Calculated properties

When C12H20CuN10O6 (space group #2) is calculated with HSE06, the calculated E_gap is 4.25 eV.

When C12H24MnN10O8 (space group P-1) is calculated with r2SCAN+rVV10, the effective mass mn* for electrons 18° away from the a axis is 4.2 m₀, the effective mass of electrons at an angle of 12° to the normal of the ab plane is 9.1 m₀ and the electron effective mass at 18° from the normal to the ac plane is 12 m₀.

We ran r2SCAN on AsNdO4 (space group #88) and found that its number of electrons in occupied 5d states per Nd atom is 1.1, its VBM-referenced center of mass of the occupied Nd 5d partial DOS is -2.87 eV, its number of electrons in occupied 4s states per As atom is 0.6, its VBM-referenced center of mass of the occupied As 4s partial DOS is -8.02 eV, its number of electrons in occupied 4p states per As atom is 1.2 and its VBM-referenced center of mass of the occupied As 4p partial DOS is -4.52 eV.

When AmNaO6Ra2 (space group #225) is calculated with r2SCAN shifted to the HSE06 gap+SOC, the long-wavelength index of refraction is 2.00, the electronic dielectric constant is 4.01, the n(589 nm) is 2.05, the Vd is 29, the direct absorption onset at α = 1 μm⁻¹ is 3.77 eV and the calculated E_onset − Eg is 0.01 eV.

We ran r2SCAN on Ba2CuGa2 (space group #12) and found that its Im ε_inter at ħω = 3 eV is 12 and its Im ε_inter at ħω = 5 eV is 4.7.

We ran r2SCAN on In2SnZn (space group #123) and found that its colour parameter L* is 96, its CIELAB a* (+ red, − green) is 0.00, its CIELAB b* is 0.00 and its C* (CIELAB color) is 0.00.

When Ti5Nb5Ge6 (space group Amm2) is calculated with r2SCAN, the intraband plasma frequency is 2.33 eV, the root-mean-square Fermi velocity is 2.27 ×10⁵ m/s, the ρ0 × λ is 22.1 ×10⁻¹⁶ Ω m², the lowest plasma frequency ωp is 1.64 eV, the ωp,max is 3.29 eV and the figure of merit ρλ along the optimal transport axis is 11.9 ×10⁻¹⁶ Ω m².

We ran r2SCAN on Au11GaY (space group #12) and found that its zz component of the Y electric-field-gradient tensor in its principal axis system is -1.58 ×10²¹ V/m², its EFG asymmetry parameter η at the Y site is 0.25, its zz component of the Ga electric-field-gradient tensor in its principal axis system is -8.85 ×10²¹ V/m², its EFG asymmetry parameter η at the Ga site is 0.15, its Ga NQCC (absolute value) is 36.6 MHz and its Ga NQR frequency ν_NQR (highest line) is 18.4 MHz.